{"formula": "Pd3Co5Si8", "sg": "Cm", "xc": "r2SCAN", "density of states within about 0.4 eV of the Fermi energy [states/eV per atom]": 0.276}
{"formula": "Fe5Co6Pt2Ni", "sg": "P4mm", "xc": "PBE", "density of states within about 0.4 eV of the Fermi energy [states/eV per atom]": 0.780, "electron spin polarization in an energy window around E_F [%]": -51.88, "maximum local spin moment [μ_B]": 2.750}
{"formula": "Pt2Ge3", "sg": "Pnma", "case": "uniaxially strained by +1.6% along [001]", "xc": "PBEsol", "density of states within about 0.4 eV of the Fermi energy [states/eV per atom]": 0.256, "energy relative to the unstrained structure [meV atom⁻¹]": 2.158, "uniaxial tensile stress (negative in compression) [GPa]": 2.582}
{"formula": "Ta2NbN3", "sg": "Imm2", "case": "uniaxial strain ∥ [001]: +3.6%, transverse dimensions constant", "xc": "PBEsol", "density of states within about 0.4 eV of the Fermi energy [states/eV per atom]": 0.088, "energy relative to the unstrained structure [meV atom⁻¹]": 25.91, "uniaxial tensile stress (negative in compression) [GPa]": 21.26}
{"formula": "ordered Sn0.5Ge0.5Te2", "sg": "Cmc21", "case": "ε_biax = +1.5% in the (010) plane", "xc": "LDA (VWN)", "density of states within about 0.4 eV of the Fermi energy [states/eV per atom]": 0.467}
{"formula": "TaW3Se4Te4", "sg": "P3m1", "xc": "rVV10", "density of states within about 0.4 eV of the Fermi energy [states/eV per atom]": 0.243}
{"formula": "In2NP", "sg": "P3m1", "case": "under an applied pressure of 1.5 GPa", "xc": "r2SCAN", "density of states within about 0.4 eV of the Fermi energy [states/eV per atom]": 0.070}
{"formula": "MoV3O8", "sg": "C2/m", "xc": "PBEsol", "density of states within about 0.4 eV of the Fermi energy [states/eV per atom]": 0.599, "electron spin polarization in an energy window around E_F [%]": 35.98, "maximum local spin moment [μ_B]": 0.891}